First-principles data

Formula  System  Theory  Remark  Result
CH2N* on Si-terminated TaSi2(10-12)  -  optB88-vdW//rev-vdW-DF2  the same calculation in rev-vdW-DF2 missed its lab check; the surface itself rearranges  E_form (ref. CH4(g), NH3(g), H2(g)) 0.41 eV
MoO2Cl2 on the clean wurtzite ZnO(10-10) surface  coverage 0.75 per nm², intact  r²SCAN+rVV10  not checked against measurements; partly dissociated, with a bond stretched by over 18%; at best metastable, as a reacted form is lower in r2SCAN+rVV10  adsorption energy (negative if bound) -2.79 eV
Ru(0001) with a terrace Cl coverage of 4.0 nm⁻²  etch step *RuCl + *Cl → RuCl2(g) (the Ru is an adatom, and takes Cl from the terrace), 1.01 nm² cell  rev-vdW-DF2//r²SCAN+rVV10  not checked against measurements; a higher saddle may lie on the way  activation energy 0.48 eV
low-density a-InGaZnO4 model with ρ = 5.24 g·cm⁻³  In atom (bonded to 5 O; 3.33 Å from the defect) at interstitial H (charge -1; as a hydroxyl; nearest metals Ga at 2.4 Å, Zn at 2.8 Å, In at 2.9 Å, Ga at 3.0 Å and Ga at 3.2 Å)  r²SCAN  such values missed their lab check, which had only other elements; a learned potential made the glass; it may ionize in a larger cell; metals trap two of the electrons, and in HSE06 such forms are almost never as stable as charge +1; includes a lasting rearrangement of the glass  ¹¹⁵In quadrupolar coupling constant C_Q 208 MHz; asymmetry η_Q of the quadrupole coupling tensor 0.47